Computed values

Within HSE06+D3, a free-standing 2D crystal of trigonal In₂TeSe (#164) (2L) is found to have a mean distance to the nearest neighbour of 2.739 Å, a height between the outermost atoms of 14.36 Å and a mean spacing of the layers of 9.091 Å.